Simulation summary

crystal  case  theory  remark  E_pot relative to the resting slab plus the isolated projectile [eV]
surface-fluorinated monoclinic HfO2(-111) (F areal density 18.3 nm⁻²)  one impact of a neutral 25 eV He atom, normal incidence, impact parameter 1.14 Å to F (1.0 Å above the top) and 1.30 Å to Hf (0.5 Å below the top), slab at 0 K, at the instant of peak force on the projectile  RPBE on r2SCAN geometries  not checked against measurements; one trajectory, not a mean  17.14
Ge(100)-(2×1) with Cl-saturated dimers (1 Cl on each dimer Ge)  one impact of a neutral 25 eV Ar atom, normal incidence (polar angle 0°), impact parameter 0.1 Å to the highest atom (Cl), 0.10 Å to Cl 2.0 Å above the top and 0.69 Å to Ge at the top, slab temperature 0 K, at the force maximum on the projectile  r2SCAN+rVV10 on r2SCAN geometries  not checked against measurements; one trajectory, not a mean  14.04
Si(100)-(2×1), with one Br on each dimer atom  one impact of a neutral 25 eV Ne atom, incident along the normal, on a line that passes 0.93 Å from Br 2.1 Å above the top and 0.70 Å from Si at the top, slab at 0 K, at the moment of the greatest force on the projectile  RPBE on r2SCAN geometries  not checked against measurements; one trajectory, not a mean  12.76
pristine (100) facet of TiN  one impact of a neutral 50 eV Ar atom, incident at 55° from the normal, on a line that passes 1.00 Å from N at the top and 0.68 Å from Ti 0.2 Å below the top, slab at 0 K, at the moment of the greatest force on the projectile  RPBE on r2SCAN geometries  not checked against measurements; one trajectory, not a mean  18.94
GaN(0001) with three Cl for every four top Ga atoms  one impact of a neutral 25 eV Ar atom, normal incidence (polar angle 0°), impact parameter 0.1 Å to the highest atom (Cl), 0.13 Å to Cl 2.1 Å above the top and 0.40 Å to Ga at the top, slab temperature 0 K, at the force maximum on the projectile  DFT-r2SCAN  not checked against measurements; one trajectory, not a mean  13.47
W(110) loaded with 14.2 O per nm², starting from the bare surface  one impact of a neutral 25 eV Ar atom, normal impact, aimed 0.1 Å from the top W atom, perpendicular distances of the path 1.59 Å to O 1.2 Å above the top and 1.61 Å to O 1.2 Å above the top, slab temperature 0 K, at the largest force on the projectile  DFT-r2SCAN  not checked against measurements; one trajectory, not a mean  19.07
free monolayer of h-BN  one impact of a neutral 25 eV Ar atom, incident along the normal, on a line that passes 0.71 Å from B at the top and 0.73 Å from N at the top, slab at 0 K, at the moment of the greatest force on the projectile  RPBE on r2SCAN geometries  not checked against measurements; one trajectory, not a mean  12.22